{"formula": "clean iridium (111) surface", "case": "reaction Cu(acac)2 → Cu(acac)* + acac* (dissociative adsorption), 1.02 nm² surface cell", "xc": "r2SCAN+rVV10", "remark": "not checked against measurements", "E(product) − E(separated reactants) [eV]": -2.79}
{"formula": "TiN(111), with a full layer of O in the places of the next N", "case": "removal of one surface atom as Ti(g), 0.93 nm² surface cell", "xc": "rev-vdW-DF2//r2SCAN+rVV10", "remark": "not checked against measurements; an upper bound", "minimum removal energy over the sites sampled, any ligands coming from the surface [eV]": 9.11}
{"formula": "amorphous HfO2 film surface with an areal OH density of 6.7/nm²", "case": "reaction O-H* + Hf(MeCp)2Me(OMe) → O-Hf(MeCp)2(OMe)* + CH4 (Hf(MeCp)2Me(OMe) = methoxo(methyl)bis(methylcyclopentadienyl)hafnium) at a full inhibitor layer of aniline (bound by aniline + OH* → C6H6N* + H2O; 4.2 per nm²), surface cell area 1.19 nm², p = 10 Pa", "xc": "transition-state theory on r2SCAN+rVV10", "remark": "not checked against measurements; a surface atom is drawn up, over an unknown barrier; from a constrained structure, not a true saddle; one patch of a glass that a learned potential made; with estimated vibrations", "log10 of the forward prefactor in s⁻¹ at 250 °C, with the adsorbed state as the initial state": 10.1, "log10 k_fwd (k_fwd in s⁻¹, adsorbed reactant) at 250 °C": -24.8}
{"formula": "(01-12) facet of InF3", "case": "reaction In(Me2amd)* + F* + H(Me2amd)(g) → In(Me2amd)2* + HF(g) (Me2amd = N,N'-dimethylacetamidinate) at a top In atom (originally bonded to 6 F), 1.17 nm² surface cell", "xc": "HSE06-D3(BJ)//r2SCAN+rVV10", "remark": "not checked against measurements; a state may be metastable", "reaction energy of ligand uptake [eV]": 0.89}
{"formula": "SrCo2Al9", "sg": "P6/mmm", "case": "at the r2SCAN equilibrium geometry", "xc": "r2SCAN with spin–orbit coupling", "ρ₀λ product along a (constant mean free path approximation) [×10⁻¹⁶ Ω m²]": 43.5, "(ρ₀λ)_c, constant mean free path [×10⁻¹⁶ Ω m²]": 23.3, "resistivity scaling figure of merit ρλ (constant-λ approximation, from orientation-averaged σ) [×10⁻¹⁶ Ω m²]": 33.7}
{"formula": "aqueous cleavage of the Sc-N bond of Sc(OH)2(H2O)-NHSc(OH)2(H2O) (a cluster model of ScN) by H2O2 (keeping its O-O bond)", "case": "extra explicit waters: 3, etchant: 1 M, path: new group binds to the metal first", "xc": "ωB97M-V/SMD//B3LYP-D4", "remark": "this method missed its lab check; the change with temperature is unreliable; the metal has fewer neighbors than in many solids, so may react far more easily than its film; the metal may hold too few waters; ωB97M-V's barriers on metals are below measured ones; forms with a further bridge, which can be much lower, were left out", "Gibbs free energy barrier at 80 °C (largest rise from the reactants or any preceding minimum) [kJ mol⁻¹]": 60.1, "log10(k_Eyring/s⁻¹) per bond at 80 °C with 1 mol/L etchant": 4.0}
{"formula": "amorphous InGaZnO4 of low density (4.75 g/cm³)", "case": "O atom (bonded to 2 In and 1 Zn; 3.00 Å from the defect) at an O vacancy holding one H (charge -1; as H on metal; the missing O was bonded to 2 In and 1 Ga; nearest metals Ga at 1.7 Å, In at 1.9 Å, Ga at 3.3 Å, Zn at 3.6 Å and In at 3.7 Å)", "xc": "r²SCAN", "remark": "not checked against measurements; a learned potential made the glass; it may ionize in a larger cell; metals trap two of the electrons, and in HSE06 such forms are almost never as stable as charge +1; without the cell's charged background, about 0.2 eV higher per unit of positive charge; with the core hole its sign may differ", "O 1s XPS binding energy shift (initial-state approximation) referenced to the mean of all O sites in the defect-free film [eV]": 0.30, "O 1s binding energy shift in the initial-state approximation, relative to the same atom without the defect [eV]": -0.03}
{"formula": "fully passivated Si(100)-2×1 with one OH on each dimer atom along one side of the row and one H on each along the other", "case": "band of the O-H stretch of OH bonded to Si (one mode per cell) at the reacting site after the step O-H* + MoO2Cl2 → O-MoO2Cl* + HCl, cell area 1.2 nm²", "xc": "r2SCAN+rVV10", "remark": "the product may have lower forms", "harmonic normal-mode frequency [cm⁻¹]": 3782, "Morse-estimated fundamental ν_01 [cm⁻¹]": 3593, "ν̃_harm with H replaced by ²H [cm⁻¹]": 2754}